Si7C (space group I-42m, no. 121), (100) facet, 7.8 Å film by LDA -> work function 4.94 eV
copper aluminum telluride (CuAlTe2), v_Cu× in a sheet, 36-atom cell by r²SCAN (remark: doubtful) -> work function 4.88 eV
intermetallic SrLa4Ag5 (space group P4/mmm, no. 123), (110) facet, 10.7 Å film by HISS (remark: doubtful: the cells may differ in a second way, such as a distortion that only some of them made, so their differences needn't come from the stated change) -> work function 2.85 eV
intermetallic Rh4Co (space group I4/m, no. 87), (110) facet, 4.2 Å film by HISS (remark: doubtful) -> work function 4.19 eV
aluminum silicide (Al8Si) (space group I4/mmm, no. 139), (101) facet, 10.8 Å film by r2SCAN+rVV10 -> work function 4.34 eV
magnesium ruthenium germanide (MgRu2Ge2) (space group I4/mmm, no. 139), (100) facet, 6.3 Å film by r²SCAN -> work function 4.47 eV
intermetallic Ag2Cu3, (101)-oriented film, about 8 Å thick, with In for the outermost Ag by GGA-PBEsol -> work function 4.23 eV
intermetallic CaPd4In2, (100)-oriented film, about 8 Å thick (on the ordered crystal's own axes) by LDA -> work function 4.41 eV
intermetallic IrRh2In3, (010)-oriented film, about 13 Å thick ({110} on the underlying cubic axes) by GGA-PBEsol -> work function 4.73 eV
iron arsenide (FeAs), (001)-oriented film, about 9 Å thick, with Bi for the outermost As by HSE (remark: doubtful) -> work function 4.29 eV
Ti2AlN (space group P63/mmc), (10-10) surface, 5.1 Å film by r²SCAN -> work function 4.19 eV
ruthenium cobalt nickel germanide (Ru2CoNiGe4) (space group Cm, no. 8), (010) facet, 3.7 Å film by GGA-PBEsol -> work function 4.80 eV
intermetallic LaYAgZn (space group P4mm, no. 99), (110) facet, 10.2 Å film by r²SCAN -> work function 3.19 eV
Sc5Sb4S (space group I4/mmm, no. 139), (110) facet, 5.7 Å film by r2SCAN+SOC -> work function 3.95 eV
Sn5As4P (space group I4/mmm, no. 139), (100) facet, 4.0 Å film by HISS -> work function 5.45 eV
Ag2SbS3 (space group Imm2), (010) surface, 11.8 Å film by GGA-PBEsol (remark: doubtful) -> work function 5.31 eV
Sc4Ga2O (space group I4/mmm), (100) surface, 6.3 Å film by LDA (remark: doubtful) -> work function 3.17 eV
Pt6Ge3Si (space group Amm2, no. 38), (010) facet, 7.0 Å film by r2SCAN+SOC -> work function 4.95 eV
cesium sodium telluride (Cs3NaTe4) (space group Immm, no. 71), (010) facet, 9.7 Å film by WC -> work function 3.10 eV
intermetallic CoNiCuAl3 (space group P4mm, no. 99), (110) facet, 8.1 Å film by GGA-PBEsol -> work function 4.79 eV
molybdenum aluminum antimonide (MoAlSb), (100)-oriented film, about 9 Å thick, with In for the outermost Al by r²SCAN -> work function 4.38 eV
intermetallic PdCu3 (space group I4/mmm, no. 139), (100) facet, 7.4 Å film by r2SCAN+SOC -> work function 4.67 eV
intermetallic PdZn8 (space group I4/mmm, no. 139), (100) facet, 8.1 Å film by HISS -> work function 3.83 eV
FeCr2S4 (space group C2/m), (001) surface, 15.3 Å film by BEEF-vdW (remark: doubtful: the result may have an error that comes from the set-up or the analysis) -> work function 5.25 eV